Task: estimate the r2SCAN+rVV10 result for antipolar orthorhombic (Pbca) HfO2 with V on 6.25% of the cation sites and N on 3.12% of the anion sites (stress-free, one quasi-random Hf30V2O62N2 cell) (remark: not checked against measurements).
Answer: energy relative to the polar Pca21 phase -12.0 meV per formula unit

Q: What does DFT-PBEsol give for tetragonal (P42/nmc) Hf0.5Zr0.5O2 with Ce on 12.5% of the cation sites (stress-free, one quasi-random Hf14Zr14Ce4O64 cell) (remark: the same calculation in r2SCAN+rVV10 missed its lab check)?
A: The energy relative to the polar Pca21 phase is 25.4 meV per formula unit.

Task: estimate the DFT-PBEsol result for monoclinic (P21/c) HfO2 with Gd on 6.25% of the cation sites, Ti on 3.12% of the cation sites and compensating vacancies on 1.56% of the O sites (stress-free, one quasi-random Hf29Gd2TiO63 cell) (remark: not checked against measurements).
Answer: energy relative to the polar Pca21 phase -53.2 meV per formula unit

Q: What does DFT (LDA) give for Lu-Ta co-doped m-Hf0.5Zr0.5O2 (P21/c), 3.12 cat% Lu and 3.12 cat% Ta (fully relaxed, single Hf15Zr15LuTaO64 SQS) (remark: not checked against measurements)?
A: The energy relative to the polar Pca21 phase is -42.8 meV per formula unit.

Q: What does DFT (LDA) give for the tetragonal (P42/nmc) phase of Hf0.5Zr0.5O2 doped with Be on 6.25% of cation sites, with 3.12% of the O sites vacant for charge compensation (fully relaxed, single Hf15Zr15Be2O62 SQS) (remark: the same calculation in r2SCAN+rVV10 missed its lab check)?
A: The energy relative to the polar Pca21 phase is -25.3 meV per formula unit.

Task: estimate the DFT (LDA) result for oxygen-deficient tetragonal Hf0.5Zr0.5O2 (P42/nmc), 1.56% of O sites vacant with no charge compensation (fully relaxed, single Hf16Zr16O63 SQS) (remark: the same calculation in r2SCAN+rVV10 missed its lab check).
Answer: energy relative to the polar Pca21 phase 37.4 meV per formula unit

Q: What does HSE06 on r2SCAN+rVV10 geometries give for Al/Si co-doped Hf0.5Zr0.5O2 (6.25/3.12 cat.%, antipolar o-phase, Pbca) with 1.56% of its O sites vacant for charge balance (fully relaxed, single Zr15Hf14Al2SiO63 SQS) (remark: not checked against measurements; the polar phase is strongly distorted)?
A: The energy relative to the polar Pca21 phase is 17.4 meV per formula unit.

Task: estimate the DFT-PBEsol result for tin-doped Hf0.5Zr0.5O2, orthorhombic, space group Pbcn (No. 60), 6.25% cation-site doping (fully relaxed, single Hf15Zr15Sn2O64 SQS) (remark: not checked against measurements).
Answer: energy relative to the polar Pca21 phase 62.2 meV per formula unit